{"compound": "SiO2 on pseudomorphic Si0.75Ge0.25(110) with the in-plane lattice constant of Si", "system": "Si dangling bond (backed by three Si, a centre of the Pb family) near the interface, 0.7 Å into the Si0.75Ge0.25 from interface 2, total charge +1, reaction: Si-H + H on an anion → bare Si + H2", "method": "HISS", "remark": "one path at one site in one model; the H2 is bound to the site; an end point may not be fully relaxed; the same calculation in HSE06 missed its lab check", "E_initial w.r.t. isolated dangling bond (q = 0) + H2(g) + hole at the Si0.75Ge0.25 VB edge [eV]": -0.59, "E_saddle w.r.t. isolated dangling bond (q = 0) + H2(g) + hole at the Si0.75Ge0.25 VB edge [eV]": 0.03, "energy of the reaction end point, taking the isolated charge-neutral dangling bond plus H2(g) plus a hole at the Si0.75Ge0.25 VBM as zero [eV]": -0.12}
{"compound": "Si dangling orbital (•Si≡Ge2O) in the near-interface region of HfO2/SiO2 on (001)-oriented Si0.75Ge0.25 strained to the Si lattice", "system": "0.4 Å into the Si0.75Ge0.25 from interface 4, the lower (001) face of Si0.75Ge0.25 against SiO2, total charge +1, reaction: Si-H + H in a bond of the channel → bare Si + H2", "method": "HISS", "remark": "one path at one site in one model; the same calculation in HSE06 missed its lab check", "E_initial w.r.t. isolated dangling bond (q = 0) + H2(g) + hole at the Si0.75Ge0.25 VB edge [eV]": -0.69, "E_saddle w.r.t. isolated dangling bond (q = 0) + H2(g) + hole at the Si0.75Ge0.25 VB edge [eV]": 0.70, "energy of the reaction end point, taking the isolated charge-neutral dangling bond plus H2(g) plus a hole at the Si0.75Ge0.25 VBM as zero [eV]": -0.21}